Calculated properties

| Compound | Symmetry | Functional | Result |
|---|---|---|---|
| BaSi2As2 | No. 105 | r²SCAN+rVV10 | volume 24.9 Å3/atom |
| Gd3AlCrS7 | No. 1 | DFT (r2SCAN) | net magnetization 0.58 μB/atom |